First-principles data

We ran r²SCAN, averaged at 300 K on orthorhombic SnI2 (stannous iodide) in #59 and found that its average hole effective mass is 0.45 m₀.
We ran r²SCAN, averaged at 300 K on Pb2InTaO6 in R3 and found that its average hole effective mass is 1.72 m₀.
We ran r²SCAN, averaged at 300 K on cubic BeLiSb in #216 and found that its average hole effective mass is 0.24 m₀.
When orthorhombic K2PbO3 (potassium metaplumbate) in #36 is calculated with r²SCAN, averaged at 300 K, the average hole effective mass is 11.40 m₀.
We ran r²SCAN, averaged at 300 K on tetragonal YAgS2 in #109 and found that its average hole effective mass is 0.604 m₀.
We ran r²SCAN, averaged at 300 K on rhombohedral BiSbTe2S in #160 and found that its average hole effective mass is 0.15 m₀.
We ran r²SCAN+rVV10, averaged at 300 K on tetragonal MnNaP in #129 and found that its average hole effective mass is 0.77 m₀.
When CsAg3S2 in C2/m is calculated with r²SCAN+rVV10, averaged at 300 K, the average hole effective mass is 0.89 m₀.
We ran r²SCAN+rVV10, averaged at 300 K on trigonal AgAlS2 (silver aluminum disulfide) in #156 and found that its average hole effective mass is 0.92 m₀.
We ran r²SCAN+D4, averaged at 300 K on orthorhombic Cu2SO4 (dicopper sulfate) in #70 and found that its average hole effective mass is 3.48 m₀.
When B1 magnesium telluride is calculated with r²SCAN, averaged at 300 K, the average hole effective mass is 0.59 m₀.
We ran r²SCAN, averaged at 300 K on tetragonal Th2Ac2O6Te in #139 and found that its average hole effective mass is 0.68 m₀.
We ran r²SCAN+rVV10, averaged at 300 K on orthorhombic TaThN3 in #62 and found that its average hole effective mass is 0.46 m₀.
We ran r²SCAN+D4, averaged at 300 K on monoclinic arsenic(III) telluride and found that its average hole effective mass is 0.36 m₀. Experiment gives it a hole mass of 0.5 m_e.
We ran r²SCAN, averaged at 300 K on triclinic Ga2InLuO6 in #2 and found that its average hole effective mass is 3.98 m₀.
We ran r²SCAN+rVV10, averaged at 300 K on NaLiBa2Bi2 in P-6m2 and found that its average hole effective mass is 0.20 m₀.